## ZrTi2S3H3Br3 in Cm
HSE06+D3 results
mean bond length at the Zr site for 3-fold coordination: 2.029 angstrom
mean bond length at the Ti site for 3-fold coordination: 1.920 angstrom

## VCu in Pm-3m
PBEsol+DMFT results
largest long-lived d-shell local moment in the paramagnetic state: 1.215 μ_B
largest unscreened (instantaneous) d-shell local moment: 2.330 μ_B
quasiparticle mass enhancement factor m*/mb: 2.171

## Li2SrPbP2 in P-3m1
SevenNet-l3i5 (machine-learned potential) results
mean atomic volume: 21 A^3/atom

## AcScF6 in R-3m, at 8 GPa
PBEsol results
remark: without LO-TO splitting
highest Γ-point phonon frequency: 606 1/cm

## MgZr2Rh in P4mm
r2SCAN results
electrical resistivity at 300 K: 19 micro-ohm cm

## Ba2SrW2O9 in R-3m, applied [1-100]–[0001] shear of +1.12%
r2SCAN results
calculated direct gap Eg,dir: 3.157 eV

## HfCr5Ga2 in P-4m2
PET-OMat-S (machine-learned potential) results
mean atomic volume: 13 A^3/atom

## PtNiCu2 in P4/mmm
LDA results
remark: doubtful
Fermi velocity averaged over the Fermi surface: 2.486 10⁵ m/s

## Li2RaPbSe4 in I-42m
r2SCAN results
heat of formation: -1.2 eV per atom

## Pb3CdSnS5 in R3m, +1% uniaxial strain along [0001]
PBEsol results
calculated direct gap Eg,dir: 0.246 eV

## TaMoW2 in Fm-3m
HSEsol results
remark: doubtful
Fermi velocity averaged over the Fermi surface: 9.453 10⁵ m/s

## CdHgZnTe3 in Pmm2
PBEsol0 results
calculated direct gap Eg,dir: 1.629 eV

## Cs2NbO3F in I4mm, fixed Rb2NbO3F cell
vdW-DF3-opt1 results
calculated direct gap Eg,dir: 2.488 eV

## MoVSi in P4/nmm
MACE-MPA-0 (machine-learned potential) results
heat of formation: -0.4 eV per atom

## Rb3CuI2 in Immm, biaxially strained by +0.5% in the (001) plane
SG4 results
softest optical mode frequency at q = 0 (negative if unstable): 34.48 1/cm

## Ba2GaO3Br in P4/nmm
evGW0@r²SCAN results
calculated band gap: 3.5 eV